compound; symmetry; theory; remark; result
ordered Hf₀.₇₅Ti₀.₂₅C; #221; r²SCAN; metallic, and in good metals electrons carry most of the heat; "electronic thermal conductivity from the Wiedemann–Franz law at 300 K 38 W/(m K); bulk-to-shear modulus ratio 1.28; longitudinal wave speed cL 6.76 km/s; transverse acoustic velocity 4.18 km/s; average speed of sound 4.61 km/s; Debye temperature (ΘD) 600 K; amorphous limit of the lattice thermal conductivity 1.6 W/(m K)"
Mn2Ge; P-62m; r²SCAN; metallic, and in good metals electrons carry most of the heat; "electronic thermal conductivity at 300 K from the Wiedemann–Franz law (PBEsol) 19 W/(m K); bulk-to-shear modulus ratio 1.95; longitudinal wave speed cL 5.38 km/s; transverse acoustic velocity 2.97 km/s; average speed of sound 3.31 km/s; Debye temperature (ΘD) 408 K; amorphous limit of the lattice thermal conductivity 1.1 W/(m K)"
SmCuSn; #186; r²SCAN; metallic, and in good metals electrons carry most of the heat; "electronic thermal conductivity from the Wiedemann–Franz law at 300 K 22 W/(m K); bulk-to-shear modulus ratio 1.53; longitudinal wave speed cL 4.30 km/s; transverse acoustic velocity 2.54 km/s; average speed of sound 2.81 km/s; Debye temperature (ΘD) 297 K; amorphous limit of the lattice thermal conductivity 0.66 W/(m K)"
Sm2Pd2Cd; P4/mbm; r²SCAN; metallic, and in good metals electrons carry most of the heat; "electronic thermal conductivity from the Wiedemann–Franz law at 300 K 17 W/(m K); bulk-to-shear modulus ratio 2.83; longitudinal wave speed cL 3.68 km/s; transverse acoustic velocity 1.80 km/s; average speed of sound 2.03 km/s; Debye temperature (ΘD) 213 K; amorphous limit of the lattice thermal conductivity 0.50 W/(m K)"
SrPdAgSi2; I-4m2; r²SCAN; metallic, and in good metals electrons carry most of the heat; "electronic thermal conductivity from the Wiedemann–Franz law at 300 K 46 W/(m K); bulk-to-shear modulus ratio 2.01; longitudinal wave speed cL 5.04 km/s; transverse acoustic velocity 2.75 km/s; average speed of sound 3.07 km/s; Debye temperature (ΘD) 341 K; amorphous limit of the lattice thermal conductivity 0.82 W/(m K)"
Y₂InP; #166; r²SCAN+rVV10; metallic, and in good metals electrons carry most of the heat; "electronic thermal conductivity at 300 K from the Wiedemann–Franz law (PBEsol) 14 W/(m K); bulk-to-shear modulus ratio 1.76; longitudinal wave speed cL 4.75 km/s; transverse acoustic velocity 2.70 km/s; average speed of sound 3.01 km/s; Debye temperature (ΘD) 302 K; amorphous limit of the lattice thermal conductivity 0.64 W/(m K)"
Mg₄NiRh₃; #166; r²SCAN; metallic, and in good metals electrons carry most of the heat; "electronic thermal conductivity from the Wiedemann–Franz law at 300 K 140 W/(m K); bulk-to-shear modulus ratio 1.95; longitudinal wave speed cL 5.53 km/s; transverse acoustic velocity 3.05 km/s; average speed of sound 3.40 km/s; Debye temperature (ΘD) 415 K; amorphous limit of the lattice thermal conductivity 1.1 W/(m K)"
RhIr₄Al₅; #123; r²SCAN; metallic, and in good metals electrons carry most of the heat; "electronic thermal conductivity from the Wiedemann–Franz law at 300 K 170 W/(m K); bulk-to-shear modulus ratio 1.88; longitudinal wave speed cL 5.78 km/s; transverse acoustic velocity 3.22 km/s; average speed of sound 3.59 km/s; Debye temperature (ΘD) 450 K; amorphous limit of the lattice thermal conductivity 1.2 W/(m K)"
Ti₃NbC₄; #65; r²SCAN; metallic, and in good metals electrons carry most of the heat; "electronic thermal conductivity from the Wiedemann–Franz law at 300 K 46 W/(m K); bulk-to-shear modulus ratio 1.33; longitudinal wave speed cL 9.89 km/s; transverse acoustic velocity 6.06 km/s; average speed of sound 6.69 km/s; Debye temperature (ΘD) 912 K; amorphous limit of the lattice thermal conductivity 2.6 W/(m K)"
Sc₆Sn₂C; #225; r²SCAN; metallic, and in good metals electrons carry most of the heat; "electronic thermal conductivity from the Wiedemann–Franz law at 300 K 14 W/(m K); bulk-to-shear modulus ratio 2.20; longitudinal wave speed cL 5.33 km/s; transverse acoustic velocity 2.84 km/s; average speed of sound 3.17 km/s; Debye temperature (ΘD) 344 K; amorphous limit of the lattice thermal conductivity 0.81 W/(m K)"
TaNiIr; #194; r²SCAN; metallic, and in good metals electrons carry most of the heat; "electronic thermal conductivity from the Wiedemann–Franz law at 300 K 30 W/(m K); bulk-to-shear modulus ratio 2.69; longitudinal wave speed cL 5.03 km/s; transverse acoustic velocity 2.51 km/s; average speed of sound 2.81 km/s; Debye temperature (ΘD) 348 K; amorphous limit of the lattice thermal conductivity 0.96 W/(m K)"
Zr4TiZn; P4/mmm; r²SCAN; metallic, and in good metals electrons carry most of the heat; "electronic thermal conductivity at 300 K from the Wiedemann–Franz law (PBEsol) 9.7 W/(m K); bulk-to-shear modulus ratio 2.69; longitudinal wave speed cL 4.79 km/s; transverse acoustic velocity 2.39 km/s; average speed of sound 2.68 km/s; Debye temperature (ΘD) 289 K; amorphous limit of the lattice thermal conductivity 0.70 W/(m K)"
LaGaAl; P-6m2; r²SCAN; metallic, and in good metals electrons carry most of the heat; "electronic thermal conductivity from the Wiedemann–Franz law at 300 K 17 W/(m K); bulk-to-shear modulus ratio 1.26; longitudinal wave speed cL 5.17 km/s; transverse acoustic velocity 3.21 km/s; average speed of sound 3.54 km/s; Debye temperature (ΘD) 362 K; amorphous limit of the lattice thermal conductivity 0.76 W/(m K)"
Ni₂RhPdGe₂; #99; r²SCAN; metallic, and in good metals electrons carry most of the heat; "electronic thermal conductivity from the Wiedemann–Franz law at 300 K 35 W/(m K); bulk-to-shear modulus ratio 3.14; longitudinal wave speed cL 5.30 km/s; transverse acoustic velocity 2.51 km/s; average speed of sound 2.82 km/s; Debye temperature (ΘD) 356 K; amorphous limit of the lattice thermal conductivity 1.0 W/(m K)"
HfAsS; Immm; r²SCAN; metallic, and in good metals electrons carry most of the heat; "electronic thermal conductivity from the Wiedemann–Franz law at 300 K 7.4 W/(m K); bulk-to-shear modulus ratio 1.51; longitudinal wave speed cL 5.05 km/s; transverse acoustic velocity 3.00 km/s; average speed of sound 3.32 km/s; Debye temperature (ΘD) 371 K; amorphous limit of the lattice thermal conductivity 0.87 W/(m K)"
TaNbVW; #216; r²SCAN; metallic, and in good metals electrons carry most of the heat; "electronic thermal conductivity from the Wiedemann–Franz law at 300 K 51 W/(m K); bulk-to-shear modulus ratio 2.55; longitudinal wave speed cL 4.80 km/s; transverse acoustic velocity 2.44 km/s; average speed of sound 2.73 km/s; Debye temperature (ΘD) 319 K; amorphous limit of the lattice thermal conductivity 0.83 W/(m K)"
ScRe2; P63/mmc; r²SCAN; metallic, and in good metals electrons carry most of the heat; "electronic thermal conductivity from the Wiedemann–Franz law at 300 K 19 W/(m K); bulk-to-shear modulus ratio 3.05; longitudinal wave speed cL 5.05 km/s; transverse acoustic velocity 2.41 km/s; average speed of sound 2.71 km/s; Debye temperature (ΘD) 313 K; amorphous limit of the lattice thermal conductivity 0.83 W/(m K)"
Hf3AlB8; P6/mmm; r²SCAN; metallic, and in good metals electrons carry most of the heat; "electronic thermal conductivity from the Wiedemann–Franz law at 300 K 62 W/(m K); bulk-to-shear modulus ratio 1.40; longitudinal wave speed cL 6.97 km/s; transverse acoustic velocity 4.22 km/s; average speed of sound 4.66 km/s; Debye temperature (ΘD) 654 K; amorphous limit of the lattice thermal conductivity 1.9 W/(m K)"
Ni₃InSn₂; #191; r²SCAN; metallic, and in good metals electrons carry most of the heat; "electronic thermal conductivity from the Wiedemann–Franz law at 300 K 88 W/(m K); bulk-to-shear modulus ratio 2.11; longitudinal wave speed cL 4.87 km/s; transverse acoustic velocity 2.62 km/s; average speed of sound 2.93 km/s; Debye temperature (ΘD) 339 K; amorphous limit of the lattice thermal conductivity 0.85 W/(m K)"
Ti₃MoC₄; #166; r²SCAN; metallic, and in good metals electrons carry most of the heat; "electronic thermal conductivity at 300 K from the Wiedemann–Franz law (PBEsol) 20 W/(m K); bulk-to-shear modulus ratio 1.37; longitudinal wave speed cL 9.80 km/s; transverse acoustic velocity 5.96 km/s; average speed of sound 6.58 km/s; Debye temperature (ΘD) 905 K; amorphous limit of the lattice thermal conductivity 2.6 W/(m K)"
BaC₆; #194; r²SCAN; metallic, and in good metals electrons carry most of the heat; "electronic thermal conductivity from the Wiedemann–Franz law at 300 K 86 W/(m K); bulk-to-shear modulus ratio 1.55; longitudinal wave speed cL 8.21 km/s; transverse acoustic velocity 4.83 km/s; average speed of sound 5.36 km/s; Debye temperature (ΘD) 692 K; amorphous limit of the lattice thermal conductivity 1.9 W/(m K)"
Heusler MgPd₂In; -; r²SCAN; metallic, and in good metals electrons carry most of the heat; "electronic thermal conductivity from the Wiedemann–Franz law at 300 K 120 W/(m K); bulk-to-shear modulus ratio 3.41; longitudinal wave speed cL 4.41 km/s; transverse acoustic velocity 2.02 km/s; average speed of sound 2.28 km/s; Debye temperature (ΘD) 266 K; amorphous limit of the lattice thermal conductivity 0.72 W/(m K)"
SrPdAuSi₂; #119; r²SCAN; metallic, and in good metals electrons carry most of the heat; "electronic thermal conductivity from the Wiedemann–Franz law at 300 K 35 W/(m K); bulk-to-shear modulus ratio 2.13; longitudinal wave speed cL 4.61 km/s; transverse acoustic velocity 2.48 km/s; average speed of sound 2.76 km/s; Debye temperature (ΘD) 308 K; amorphous limit of the lattice thermal conductivity 0.74 W/(m K)"
Nd₄Sb₃; #220; r²SCAN+rVV10; metallic, and in good metals electrons carry most of the heat; "electronic thermal conductivity at 300 K from the Wiedemann–Franz law (r2SCAN) 5.2 W/(m K); bulk-to-shear modulus ratio 2.02; longitudinal wave speed cL 3.87 km/s; transverse acoustic velocity 2.11 km/s; average speed of sound 2.35 km/s; Debye temperature (ΘD) 225 K; amorphous limit of the lattice thermal conductivity 0.46 W/(m K)"
HfZr₂N; #71; r²SCAN; metallic, and in good metals electrons carry most of the heat; "electronic thermal conductivity from the Wiedemann–Franz law at 300 K 24 W/(m K); bulk-to-shear modulus ratio 2.45; longitudinal wave speed cL 5.16 km/s; transverse acoustic velocity 2.65 km/s; average speed of sound 2.97 km/s; Debye temperature (ΘD) 337 K; amorphous limit of the lattice thermal conductivity 0.84 W/(m K)"
Zr₄GaSnN₂; #187; r²SCAN; metallic, and in good metals electrons carry most of the heat; "electronic thermal conductivity from the Wiedemann–Franz law at 300 K 23 W/(m K); bulk-to-shear modulus ratio 1.74; longitudinal wave speed cL 6.10 km/s; transverse acoustic velocity 3.48 km/s; average speed of sound 3.87 km/s; Debye temperature (ΘD) 451 K; amorphous limit of the lattice thermal conductivity 1.1 W/(m K)"
Y₆ScSe₈; #225; r²SCAN+rVV10; metallic, and in good metals electrons carry most of the heat; "electronic thermal conductivity at 300 K from the Wiedemann–Franz law (r2SCAN) 19 W/(m K); bulk-to-shear modulus ratio 1.71; longitudinal wave speed cL 5.00 km/s; transverse acoustic velocity 2.87 km/s; average speed of sound 3.18 km/s; Debye temperature (ΘD) 326 K; amorphous limit of the lattice thermal conductivity 0.70 W/(m K)"
Ta₃W; #10; r²SCAN; metallic, and in good metals electrons carry most of the heat; "electronic thermal conductivity from the Wiedemann–Franz law at 300 K 56 W/(m K); bulk-to-shear modulus ratio 3.18; longitudinal wave speed cL 4.32 km/s; transverse acoustic velocity 2.03 km/s; average speed of sound 2.29 km/s; Debye temperature (ΘD) 263 K; amorphous limit of the lattice thermal conductivity 0.69 W/(m K)"
ZrPd2Au; I4/mmm; r²SCAN; metallic, and in good metals electrons carry most of the heat; "electronic thermal conductivity from the Wiedemann–Franz law at 300 K 72 W/(m K); bulk-to-shear modulus ratio 2.57; longitudinal wave speed cL 4.67 km/s; transverse acoustic velocity 2.37 km/s; average speed of sound 2.65 km/s; Debye temperature (ΘD) 309 K; amorphous limit of the lattice thermal conductivity 0.80 W/(m K)"
Fe₇Co; #71; r²SCAN; metallic, and in good metals electrons carry most of the heat; "electronic thermal conductivity at 300 K from the Wiedemann–Franz law (PBEsol) 88 W/(m K); bulk-to-shear modulus ratio 2.41; longitudinal wave speed cL 5.90 km/s; transverse acoustic velocity 3.05 km/s; average speed of sound 3.42 km/s; Debye temperature (ΘD) 450 K; amorphous limit of the lattice thermal conductivity 1.3 W/(m K)"
CaRuIrSi₂; #119; r²SCAN; metallic, and in good metals electrons carry most of the heat; "electronic thermal conductivity from the Wiedemann–Franz law at 300 K 29 W/(m K); bulk-to-shear modulus ratio 1.62; longitudinal wave speed cL 5.72 km/s; transverse acoustic velocity 3.32 km/s; average speed of sound 3.69 km/s; Debye temperature (ΘD) 429 K; amorphous limit of the lattice thermal conductivity 1.0 W/(m K)"
InTaS2; P-6m2; r²SCAN; metallic, and in good metals electrons carry most of the heat; "electronic thermal conductivity from the Wiedemann–Franz law at 300 K 17 W/(m K); bulk-to-shear modulus ratio 1.78; longitudinal wave speed cL 3.75 km/s; transverse acoustic velocity 2.12 km/s; average speed of sound 2.36 km/s; Debye temperature (ΘD) 255 K; amorphous limit of the lattice thermal conductivity 0.59 W/(m K)"